Computed values

[r2SCAN] MgNi8Pt19Ag8 [No. 164] (remark: the magnetic order is undecided): max. atomic moment = 1.15 μ_B, saturation magnetisation μ_0M_s = 0.00 T, unsigned degree of spin polarisation at E_F = 0.00 %, magnetic energy difference ΔE = E_other − E_FM (lowest-energy other order) = -2 meV per magnetic atom
[r2SCAN+U] Ti11IrO24 [No. 3]: max. atomic moment = 0.44 μ_B, saturation magnetisation μ_0M_s = 0.00 T, magnetic energy difference ΔE = E_other − E_FM (lowest-energy other order) = -10 meV per magnetic atom
[r2SCAN] Ca11MoC24 [Pm] (remark: the magnetic order is undecided): max. atomic moment = 0.97 μ_B, saturation magnetisation μ_0M_s = 0.04 T, unsigned degree of spin polarisation at E_F = 100 %, magnetic energy difference ΔE = E_other − E_FM (lowest-energy other order) = 0.0 meV per magnetic atom
[r2SCAN+U] AgMnTeO6 [No. 5] (remark: the magnetic order is undecided): max. atomic moment = 2.57 μ_B, saturation magnetisation μ_0M_s = 0.00 T, magnetic energy difference ΔE = E_other − E_FM (lowest-energy other order) = -37 meV per magnetic atom
[r2SCAN+U] InTi15O32 [No. 38] (remark: the magnetic order is undecided): max. atomic moment = 0.63 μ_B, saturation magnetisation μ_0M_s = 0.02 T, magnetic energy difference ΔE = E_other − E_FM (lowest-energy other order) = 0.0 meV per magnetic atom
[r2SCAN+rVV10] Cr2ZrTe4 [No. 8]: max. atomic moment = 3.74 μ_B, saturation magnetisation μ_0M_s = 0.50 T, unsigned degree of spin polarisation at E_F = 57 %, magnetic energy difference ΔE = E_other − E_FM (lowest-energy other order) = 42 meV per magnetic atom
[r2SCAN] La2NbVO6 [No. 14]: max. atomic moment = 1.98 μ_B, saturation magnetisation μ_0M_s = 0.18 T, magnetic energy difference ΔE = E_other − E_FM (lowest-energy other order) = 17 meV per magnetic atom
[r2SCAN+rVV10] Li2VF6 [No. 148] (remark: the magnetic order is undecided): max. atomic moment = 0.75 μ_B, saturation magnetisation μ_0M_s = 0.12 T, magnetic energy difference ΔE = E_other − E_FM (lowest-energy other order) = 0.0 meV per magnetic atom
[r2SCAN] Y3IrC [No. 63] (remark: the magnetic order is undecided): max. atomic moment = 0.05 μ_B, saturation magnetisation μ_0M_s = 0.03 T, unsigned degree of spin polarisation at E_F = 9 %
[r2SCAN] MnPtAl [No. 194]: max. atomic moment = 3.96 μ_B, saturation magnetisation μ_0M_s = 1.05 T, unsigned degree of spin polarisation at E_F = 1 %, magnetic energy difference ΔE = E_other − E_FM (lowest-energy other order) = 5 meV per magnetic atom
[r2SCAN+U+rVV10] CaNi9O10 [No. 123]: max. atomic moment = 1.66 μ_B, saturation magnetisation μ_0M_s = 0.00 T, magnetic energy difference ΔE = E_other − E_FM (lowest-energy other order) = -100 meV per magnetic atom
[r2SCAN] La4Pd6O19 [No. 197]: max. atomic moment = 0.12 μ_B, saturation magnetisation μ_0M_s = 0.06 T, unsigned degree of spin polarisation at E_F = 96 %, magnetic energy difference ΔE = E_other − E_FM (lowest-energy other order) = 13 meV per magnetic atom